Relaxed structures from a DFT study of Mg on Si's site next to Ti on Si's site in Si3N4 (P63/m)

They can include metastable forms and reference structures, such as a clean host or a free molecule. Learned potentials proposed many of the starting structures, and made any amorphous part.

A periodic cell (MgN96Si70Ti, charge -2), relaxed in DD-r2SCAN (24.8% exact exchange):
168
Lattice="0 -13.1054 0 11.3496 -6.5527 0 -3.7832 6.5527 11.5686" pbc="T T T"
N 8.581 -15.278 0.739
Si 5.363 -14.624 0.734
N 5.18 -12.905 0.739
N 1.362 -11.15 0.722
Si -0.216 -10.427 0.715
N 4.805 -8.733 0.722
N 7.555 -8.717 0.714
Si 1.58 -8.055 0.711
Si 9.143 -8.059 0.728
Si 6.18 -7.698 0.697
N 1.425 -6.336 0.724
N 8.963 -6.347 0.729
N 5.139 -4.594 0.697
Si 3.563 -3.897 0.707
N 3.78 -2.193 0.746
N 1.008 -2.14 0.735
Si 2.418 -1.153 0.741
Si 9.968 -14.219 0.764
N 8.926 -11.053 0.832
Si 7.342 -10.422 0.758
N 0 -8.728 0.757
N 6.154 -6.755 2.13
Si 5.977 -5.04 2.129
N 10.333 -17.492 2.169
Si 7.78 -15.765 2.171
N 6.196 -15.066 2.181
N 2.384 -13.306 2.179
N 9.927 -13.308 2.249
Si 5.149 -11.955 2.18
Si 2.191 -11.591 2.164
Si 9.754 -11.596 2.221
N 3.773 -10.925 2.162
N 6.534 -10.933 2.198
Si 3.984 -9.217 2.159
N 2.413 -8.511 2.164
N 9.982 -8.499 2.173
Si 1.366 -5.402 2.162
Si 8.936 -5.4 2.168
N -0.007 -4.367 2.19
N 2.753 -4.375 2.154
N 7.559 -4.37 2.174
Si 0.202 -2.66 2.169
N 5.134 -4.591 3.548
N 8.576 -15.281 3.633
Si 5.366 -14.616 3.621
N 5.18 -12.901 3.623
N 1.363 -11.14 3.608
Si -0.217 -10.44 3.611
Si 7.351 -10.441 3.636
N -0.004 -8.737 3.631
N 4.794 -8.73 3.596
N 7.564 -8.736 3.59
Si 1.579 -8.066 3.607
Si 9.146 -8.06 3.615
Si 6.183 -7.707 3.566
N 1.4 -6.349 3.61
N 8.966 -6.344 3.615
Si 3.563 -3.887 3.594
N 1.009 -2.161 3.612
N 3.779 -2.179 3.622
Si 2.404 -1.148 3.619
Si 9.967 -14.259 3.651
N 8.925 -11.138 3.663
Si 2.205 -11.584 5.047
N 3.787 -10.924 5.038
N 2.414 -8.515 5.048
N 6.15 -6.76 4.975
Si 5.963 -5.045 4.991
N 2.712 -4.351 5.025
Si 5.162 -11.957 5.071
N 6.554 -10.943 5.08
Si 3.996 -9.213 5.054
N -1.389 -6.753 5.087
Si 1.355 -5.403 5.051
Si 8.935 -5.401 5.064
Si -1.594 -5.041 5.093
N -0.015 -4.369 5.069
N 7.556 -4.371 5.054
Si 0.205 -2.665 5.055
Si 7.767 -2.664 5.072
N -1.365 -1.956 5.054
N 6.197 -1.948 5.064
N 2.366 -0.195 5.055
N -1.018 2.17 5.059
N 5.085 -4.473 6.306
Si 6.189 -7.694 6.443
N 8.575 -15.227 6.504
N 5.189 -12.908 6.511
N 1.379 -11.137 6.486
N 8.939 -11.149 6.538
Si -0.195 -10.448 6.499
Si 7.36 -10.436 6.531
N 0.004 -8.742 6.494
N 4.795 -8.729 6.488
N 7.576 -8.736 6.461
Si 1.587 -8.066 6.499
Si 9.155 -8.06 6.509
Si -1.356 -7.702 6.517
N 1.416 -6.344 6.5
N 9.001 -6.342 6.5
Si 3.529 -3.848 6.461
N 1.025 -2.18 6.493
N 3.758 -2.148 6.508
Si 5.356 -1.518 6.509
Si 2.388 -1.129 6.502
N 6.199 -6.655 7.727
N 3.78 -10.941 7.907
N 2.396 -8.525 7.933
Ti 5.939 -4.931 7.932
Si 0.22 -2.667 7.944
N -1.319 -1.93 7.933
N 2.341 -0.197 7.946
Si 2.204 1.522 7.939
N -0.95 2.141 7.948
Si 5.161 -11.951 7.954
N 6.564 -10.964 7.958
Si 3.995 -9.216 7.969
N -1.347 -6.769 7.957
Si 1.401 -5.406 7.956
Si -1.565 -5.061 7.97
N 0.019 -4.376 7.954
N 2.801 -4.385 7.955
N 7.712 -4.292 7.962
Si 7.81 -2.615 7.966
N 6.182 -1.997 7.959
Si -2.369 1.147 7.956
Si 7.394 -10.453 9.403
N 7.727 -8.852 9.391
N 4.688 -8.789 9.4
N 0.015 -8.738 9.406
Si 1.609 -8.074 9.402
Si -1.342 -7.691 9.415
Mg 6.235 -7.619 9.42
N 1.427 -6.348 9.407
N -2.41 -4.708 9.407
N 1.023 -2.188 9.393
N 3.763 -2.16 9.397
Si -2.179 -1.534 9.397
Si 5.353 -1.512 9.407
Si 2.389 -1.14 9.387
N -2.369 0.202 9.398
N 5.178 0.204 9.397
N 1.388 1.974 9.391
Si -0.191 2.66 9.396
N -2.77 4.462 9.415
Si 3.55 -3.869 9.454
N 5.094 -4.525 9.595
Si 5.163 -11.952 10.848
N 6.566 -10.964 10.849
Si 3.994 -9.217 10.832
N -0.008 -4.376 10.848
Si 0.216 -2.67 10.845
Si 7.778 -2.625 10.849
N 2.351 -0.203 10.827
Si -2.439 1.156 10.837
Si 2.207 1.516 10.833
N -1.02 2.171 10.829
N 3.78 -10.943 10.883
N 2.393 -8.53 10.87
N -1.353 -6.767 10.873
Si 1.365 -5.407 10.861
Si -1.584 -5.061 10.853
N 2.721 -4.354 10.891
N 7.576 -4.314 10.867
N -1.323 -1.93 10.86
N 6.198 -1.931 10.852
Si 5.979 -5.001 10.968
N 6.223 -6.621 11.076

A periodic cell (MgN96Si70Ti), relaxed in r2SCAN:
168
Lattice="0 -13.173 0 11.4081 -6.5865 0 -3.8027 6.5865 11.6245" pbc="T T T"
Si 5.385 -14.693 0.726
Si 10.014 -14.339 0.73
N 5.192 -12.974 0.732
N 1.36 -11.21 0.724
Si -0.221 -10.504 0.729
Si 7.381 -10.506 0.732
N -0.009 -8.791 0.745
N 4.808 -8.764 0.717
N 7.601 -8.786 0.72
Si 1.577 -8.1 0.715
Si 9.183 -8.099 0.736
Si 6.215 -7.754 0.716
N 1.377 -6.373 0.694
N 5.164 -4.622 0.693
Si 3.575 -3.917 0.71
N 1.002 -2.195 0.706
N 3.795 -2.202 0.725
Si 2.405 -1.171 0.723
N 8.616 -15.383 0.765
N 8.958 -11.223 0.775
N 8.987 -6.371 0.762
Si 5.961 -5.089 2.148
N 2.713 -4.381 2.135
N 10.381 -17.584 2.194
Si 7.796 -15.847 2.216
N 6.221 -15.141 2.186
N 2.372 -13.383 2.166
N 9.987 -13.398 2.193
Si 5.181 -12.025 2.185
Si 2.215 -11.658 2.161
Si 9.788 -11.673 2.199
N 3.801 -10.986 2.167
N 6.574 -11.003 2.191
Si 4.008 -9.268 2.167
N 2.428 -8.548 2.164
N 10.028 -8.526 2.188
N 6.19 -6.806 2.172
Si 1.345 -5.429 2.151
Si 8.976 -5.424 2.216
N -0.036 -4.393 2.163
Si 0.191 -2.677 2.167
N 7.568 -4.398 2.343
N 5.058 -4.587 3.489
Si 5.366 -14.707 3.627
Si 10.062 -14.329 3.64
N 5.211 -12.985 3.64
N 1.4 -11.19 3.612
N 8.96 -11.222 3.648
Si -0.173 -10.493 3.617
Si 7.385 -10.51 3.637
N 0.02 -8.785 3.636
N 4.818 -8.786 3.618
N 7.608 -8.797 3.607
Si 1.61 -8.096 3.623
Si 9.184 -8.113 3.644
Si 6.219 -7.77 3.63
N 1.399 -6.377 3.61
Si 3.506 -3.885 3.598
N 1.001 -2.171 3.616
N 3.771 -2.177 3.632
Si 2.392 -1.141 3.626
N 8.635 -15.366 3.674
N 9.001 -6.351 3.691
N 2.663 -4.335 5.043
Si 5.189 -12.035 5.091
Si 2.226 -11.642 5.069
N 3.816 -10.994 5.072
N 6.588 -11.022 5.09
Si 4.027 -9.278 5.082
N 2.449 -8.546 5.076
N 6.223 -6.892 5.098
N -1.333 -6.768 5.066
Si 1.342 -5.429 5.066
Si -1.602 -5.06 5.087
Ti 5.998 -5.004 5.073
N -0.027 -4.387 5.081
Si 0.211 -2.684 5.072
N -1.379 -2.008 5.069
N 6.21 -2.039 5.083
N 2.349 -0.189 5.074
N -0.926 2.178 5.09
Si 7.864 -15.697 5.163
Si 9.15 -5.47 5.163
N 7.842 -4.288 5.747
N 4.987 -4.528 6.4
N 8.619 -15.069 6.545
N 5.226 -12.993 6.543
N 1.429 -11.163 6.53
N 8.974 -11.248 6.549
Si -0.134 -10.461 6.541
Si 7.396 -10.535 6.544
N 0.035 -8.753 6.542
N 4.826 -8.824 6.537
N 7.63 -8.84 6.518
Si 9.209 -8.189 6.537
Si 1.637 -8.084 6.538
Si -1.289 -7.653 6.546
N 9.169 -6.462 6.537
N 1.414 -6.367 6.532
Si 3.461 -3.853 6.516
N 0.99 -2.162 6.533
N 3.742 -2.149 6.532
Si 5.346 -1.552 6.544
Si 2.371 -1.118 6.534
Si 6.232 -7.802 6.574
N 7.845 -4.29 7.338
Si 7.851 -2.551 7.92
Si -2.285 1.124 7.916
Si 5.192 -12.038 8.003
N 3.819 -10.994 8.009
N 6.59 -11.02 8.001
Si 4.034 -9.274 8.006
N 2.453 -8.545 7.997
N 6.244 -6.935 7.994
N -1.332 -6.768 8.024
Si 1.373 -5.424 8
Si -1.589 -5.058 8.008
Mg 5.982 -5.021 8.001
N -0.008 -4.388 7.988
N 2.725 -4.363 8.007
Si 0.207 -2.681 7.995
N -1.388 -2.015 8.005
N 6.21 -2.024 7.991
N 2.346 -0.185 7.988
Si 2.23 1.533 7.992
N -0.924 2.168 7.984
N 0.02 -8.784 9.449
Si 1.613 -8.095 9.45
Si 6.218 -7.762 9.437
Si -1.355 -7.748 9.445
N -2.445 -4.64 9.448
N 0.996 -2.164 9.443
N 3.761 -2.168 9.43
Si -2.233 -1.525 9.434
Si 2.391 -1.141 9.436
N -2.406 0.236 9.389
N 1.407 1.989 9.446
N -2.779 4.384 9.41
Si 7.388 -10.509 9.456
N 4.823 -8.81 9.478
N 7.611 -8.809 9.495
N 1.409 -6.376 9.454
Si 3.557 -3.894 9.483
Si 5.361 -1.549 9.456
N 5.21 0.187 9.455
Si -0.172 2.676 9.452
N 5.087 -4.512 9.625
N 7.577 -4.395 10.792
Si 5.181 -12.034 10.912
N 6.581 -11.019 10.909
Si 4.01 -9.277 10.921
N 2.432 -8.557 10.909
N -1.429 -6.81 10.897
N 6.181 -6.81 10.913
Si 1.354 -5.422 10.91
Si -1.615 -5.081 10.896
Si 5.948 -5.077 10.912
N -0.036 -4.393 10.893
N 2.703 -4.364 10.934
Si 0.194 -2.675 10.892
Si 7.789 -2.679 10.875
N -1.382 -1.942 10.888
N 6.23 -1.938 10.908
N 2.377 -0.208 10.895
Si -2.438 1.165 10.862
Si 2.214 1.509 10.892
N -1.024 2.173 10.873
N 3.801 -10.994 10.952

A periodic cell (MgN96Si70Ti, charge -1, net moment 1 μB), relaxed in r2SCAN:
168
Lattice="0 -13.173 0 11.4081 -6.5865 0 -3.8027 6.5865 11.6245" pbc="T T T"
N 8.625 -15.358 0.738
Si 5.39 -14.699 0.737
N 5.209 -12.972 0.743
N 1.372 -11.209 0.724
Si -0.212 -10.499 0.719
N 0 -8.776 0.673
N 4.822 -8.771 0.724
N 7.592 -8.762 0.726
Si 1.596 -8.086 0.715
Si 9.19 -8.103 0.734
Si 6.211 -7.735 0.703
N 1.434 -6.367 0.725
N 9.014 -6.381 0.732
N 5.164 -4.619 0.701
Si 3.583 -3.916 0.712
N 3.799 -2.203 0.747
N 1.011 -2.147 0.74
Si 2.431 -1.16 0.746
Si 10.004 -14.285 0.758
N 8.97 -11.111 0.836
Si 7.379 -10.475 0.764
N 6.189 -6.791 2.144
Si 6.007 -5.066 2.141
N 10.387 -17.579 2.173
Si 7.817 -15.846 2.181
N 6.229 -15.143 2.191
N 2.397 -13.375 2.191
Si 5.177 -12.017 2.191
Si 2.205 -11.655 2.178
Si 9.805 -11.657 2.23
N 3.793 -10.98 2.171
N 6.566 -10.985 2.211
Si 4.004 -9.266 2.169
N 2.419 -8.558 2.168
N 10.03 -8.546 2.187
Si 1.376 -5.426 2.175
Si 8.98 -5.427 2.177
N -0.007 -4.39 2.199
N 2.767 -4.397 2.164
N 7.599 -4.392 2.183
Si 0.202 -2.672 2.181
N 9.985 -13.381 2.251
N 8.619 -15.359 3.649
Si 5.393 -14.691 3.638
N 5.211 -12.966 3.643
N 1.37 -11.198 3.625
Si -0.215 -10.497 3.627
N -0.004 -8.783 3.618
N 4.814 -8.77 3.612
N 7.602 -8.781 3.638
Si 1.588 -8.104 3.623
Si 9.193 -8.099 3.635
Si 6.211 -7.746 3.587
N 1.408 -6.381 3.626
N 9.017 -6.375 3.631
N 5.16 -4.618 3.566
Si 3.582 -3.907 3.612
N 1.009 -2.169 3.633
N 3.799 -2.19 3.639
Si 2.416 -1.154 3.638
Si 10.015 -14.334 3.664
N 8.969 -11.202 3.679
Si 7.391 -10.497 3.655
N 6.187 -6.797 5.007
Si 5.996 -5.069 5.015
N 2.723 -4.371 5.049
Si 5.187 -12.018 5.096
Si 2.216 -11.644 5.072
N 3.807 -10.979 5.063
N 6.588 -10.993 5.11
Si 4.013 -9.261 5.077
N 2.425 -8.56 5.07
N -1.394 -6.79 5.107
Si 1.363 -5.43 5.076
Si 8.983 -5.424 5.084
Si -1.599 -5.072 5.112
N -0.016 -4.392 5.095
N 7.596 -4.393 5.081
Si 0.205 -2.68 5.08
Si 7.806 -2.675 5.096
N -1.38 -1.97 5.086
N 6.228 -1.959 5.089
N 2.377 -0.195 5.08
N -1.022 2.184 5.08
N 5.108 -4.492 6.332
N 8.618 -15.301 6.535
N 5.221 -12.974 6.544
N 1.386 -11.194 6.517
Si -0.194 -10.5 6.528
N 0.005 -8.786 6.517
N 4.819 -8.775 6.521
Si 1.595 -8.106 6.529
Si 9.209 -8.091 6.54
Si -1.364 -7.743 6.545
Si 6.205 -7.724 6.484
N 1.425 -6.377 6.531
N 9.051 -6.373 6.532
Si 3.545 -3.866 6.49
N 1.021 -2.184 6.528
N 3.774 -2.157 6.541
Si 5.382 -1.529 6.539
Si 2.399 -1.131 6.535
N 8.987 -11.21 6.569
Si 7.402 -10.505 6.561
N 7.614 -8.781 6.581
N 6.233 -6.677 7.767
N 3.797 -10.999 7.945
Si 5.174 -12.02 7.992
N 6.599 -11.024 8
Si 4.009 -9.268 8.006
N 2.409 -8.569 7.971
N -1.356 -6.805 7.995
Si 1.415 -5.438 7.995
Si -1.563 -5.093 8.001
Ti 5.965 -4.932 7.969
N 0.022 -4.401 7.994
N 2.815 -4.406 7.993
N 7.755 -4.308 8.004
Si 0.23 -2.689 7.983
Si 7.85 -2.621 8.004
N -1.336 -1.954 7.979
N 6.21 -2.013 7.998
N 2.352 -0.197 7.986
Si -2.38 1.167 7.988
Si 2.21 1.529 7.977
N -0.952 2.152 7.985
Si 7.427 -10.584 9.45
N 7.754 -8.891 9.446
N 0.014 -8.783 9.448
N 4.716 -8.85 9.445
Si 1.616 -8.115 9.447
N 1.023 -2.192 9.439
N 3.779 -2.171 9.446
Si -2.132 -1.499 9.444
Si 2.402 -1.142 9.433
N -2.382 0.21 9.443
N 5.207 0.202 9.443
N 1.394 1.984 9.437
Si -0.191 2.676 9.441
Si -1.348 -7.733 9.46
Mg 6.204 -7.618 9.461
N 1.437 -6.382 9.453
N -2.414 -4.721 9.451
Si 3.566 -3.887 9.5
Si 5.379 -1.525 9.453
N -2.787 4.492 9.461
N 5.118 -4.547 9.644
Si 5.175 -12.023 10.901
N 3.797 -11.002 10.935
N 6.6 -11.028 10.899
Si 4.008 -9.268 10.884
N 2.406 -8.573 10.921
N -1.362 -6.802 10.924
Si 1.378 -5.439 10.914
Si -1.582 -5.093 10.911
N -0.005 -4.401 10.898
N 2.732 -4.373 10.946
N 7.615 -4.33 10.917
Si 0.227 -2.693 10.897
Si 7.818 -2.631 10.903
N -1.337 -1.952 10.906
N 6.227 -1.942 10.906
N 2.363 -0.204 10.881
Si -2.452 1.176 10.895
Si 2.213 1.522 10.887
N -1.025 2.183 10.881
Si 6.01 -5.015 11.021
N 6.263 -6.646 11.124

A periodic cell (MgN96Si70Ti, charge -2), relaxed in r2SCAN:
168
Lattice="0 -13.173 0 11.4081 -6.5865 0 -3.8027 6.5865 11.6245" pbc="T T T"
N 8.625 -15.355 0.742
Si 5.391 -14.7 0.737
N 5.207 -12.972 0.743
N 1.368 -11.208 0.725
Si -0.217 -10.481 0.718
N 4.83 -8.778 0.726
N 7.594 -8.763 0.717
Si 1.588 -8.097 0.714
Si 9.191 -8.101 0.731
Si 6.212 -7.738 0.7
N 1.433 -6.369 0.727
N 9.01 -6.381 0.733
N 5.165 -4.618 0.699
Si 3.582 -3.918 0.71
N 1.013 -2.15 0.738
N 3.799 -2.204 0.749
Si 2.431 -1.159 0.744
Si 10.019 -14.291 0.768
N 8.972 -11.11 0.838
Si 7.38 -10.476 0.762
N -0.001 -8.772 0.76
N 6.186 -6.79 2.139
Si 6.008 -5.066 2.139
N 10.387 -17.583 2.179
Si 7.82 -15.846 2.181
N 6.229 -15.143 2.192
N 2.396 -13.375 2.19
Si 5.176 -12.017 2.19
Si 2.202 -11.651 2.174
Si 9.804 -11.656 2.234
N 3.793 -10.981 2.173
N 6.568 -10.99 2.209
Si 4.005 -9.265 2.169
N 2.426 -8.554 2.174
N 10.034 -8.542 2.184
Si 1.374 -5.43 2.172
Si 8.983 -5.428 2.178
N -0.007 -4.39 2.201
N 2.767 -4.399 2.163
N 7.598 -4.392 2.184
Si 0.203 -2.673 2.18
N 9.978 -13.376 2.26
Si 5.393 -14.692 3.638
N 5.207 -12.968 3.641
N 1.369 -11.197 3.625
Si -0.218 -10.495 3.629
N -0.004 -8.782 3.649
N 4.818 -8.774 3.613
N 7.603 -8.781 3.607
Si 1.588 -8.108 3.624
Si 9.193 -8.101 3.633
Si 6.215 -7.746 3.582
N 1.408 -6.382 3.627
N 9.013 -6.377 3.632
N 5.16 -4.615 3.563
Si 3.581 -3.908 3.611
N 1.014 -2.172 3.63
N 3.799 -2.191 3.639
Si 2.416 -1.154 3.636
N 8.62 -15.359 3.651
Si 10.018 -14.332 3.67
N 8.97 -11.196 3.682
Si 7.389 -10.495 3.655
N 6.181 -6.795 4.999
Si 5.994 -5.071 5.014
N 2.725 -4.374 5.048
Si 5.189 -12.019 5.096
Si 2.216 -11.643 5.071
N 3.807 -10.98 5.062
N 6.588 -11 5.105
Si 4.016 -9.26 5.079
N 2.427 -8.559 5.072
N -1.397 -6.788 5.113
Si 1.362 -5.431 5.075
Si 8.981 -5.429 5.088
Si -1.602 -5.068 5.118
N -0.016 -4.392 5.093
N 7.595 -4.394 5.079
Si 0.206 -2.678 5.08
Si 7.807 -2.677 5.097
N -1.371 -1.965 5.079
N 6.23 -1.958 5.089
N 2.377 -0.195 5.079
N -1.023 2.18 5.083
N 5.11 -4.494 6.332
N 8.619 -15.304 6.536
N 5.216 -12.975 6.542
N 1.386 -11.195 6.518
Si -0.196 -10.502 6.531
N 0.004 -8.787 6.526
N 4.82 -8.773 6.52
N 7.615 -8.781 6.492
Si 1.595 -8.107 6.53
Si 9.203 -8.101 6.541
Si -1.364 -7.742 6.549
Si 6.221 -7.734 6.474
N 1.424 -6.377 6.531
N 9.047 -6.376 6.532
Si 3.547 -3.868 6.491
N 1.031 -2.191 6.525
N 3.777 -2.159 6.54
Si 5.383 -1.526 6.54
Si 2.4 -1.134 6.534
N 8.985 -11.207 6.571
Si 7.398 -10.49 6.563
N 6.228 -6.689 7.763
N 3.8 -10.997 7.946
Si 5.188 -12.012 7.993
N 6.598 -11.021 7.997
Si 4.016 -9.263 8.008
N 2.409 -8.569 7.971
N -1.355 -6.804 7.996
Si 1.41 -5.435 7.995
Si -1.572 -5.087 8.009
Ti 5.965 -4.95 7.97
N 0.02 -4.399 7.992
N 2.818 -4.41 7.993
N 7.753 -4.315 8.001
Si 0.221 -2.681 7.982
Si 7.85 -2.629 8.004
N 6.214 -2.009 7.997
N -1.325 -1.939 7.971
N 2.352 -0.197 7.984
Si -2.381 1.152 7.995
Si 2.216 1.53 7.977
N -0.954 2.15 7.986
Si 7.433 -10.506 9.449
N 7.765 -8.896 9.437
N 4.713 -8.831 9.446
Si 1.617 -8.115 9.448
N 1.029 -2.198 9.439
N 3.782 -2.171 9.442
Si -2.19 -1.543 9.443
Si 2.401 -1.146 9.432
N -2.383 0.202 9.443
N 5.206 0.204 9.443
N 1.395 1.984 9.436
Si -0.192 2.673 9.441
N 0.015 -8.784 9.451
Si -1.349 -7.731 9.461
Mg 6.267 -7.656 9.464
N 1.435 -6.381 9.453
N -2.423 -4.732 9.452
Si 3.569 -3.889 9.5
Si 5.381 -1.52 9.453
N -2.785 4.486 9.46
N 5.12 -4.548 9.646
Si 5.19 -12.014 10.9
N 3.8 -10.999 10.935
N 6.6 -11.021 10.901
Si 4.015 -9.263 10.884
N 2.406 -8.573 10.923
N -1.361 -6.802 10.925
Si 1.372 -5.435 10.914
Si -1.592 -5.087 10.905
N -0.008 -4.399 10.9
N 2.735 -4.377 10.945
N 7.615 -4.336 10.919
Si 0.217 -2.684 10.898
Si 7.818 -2.639 10.902
N -1.329 -1.939 10.912
N 6.23 -1.941 10.904
N 2.362 -0.204 10.879
Si -2.452 1.161 10.89
Si 2.219 1.523 10.885
N -1.026 2.181 10.881
Si 6.01 -5.028 11.022
N 6.255 -6.656 11.129
